Simulation summary

Crystal & Space group & System & Theory & Average distance from each atom to its closest neighbor [Å] & Average nearest-neighbor distance at the 6-coordinate Ga site [Å] \\
\hline
In3Ga2P5 & R-3m & on the lattice of In3Al2P5 & r2SCAN & 2.630 & 2.576 \\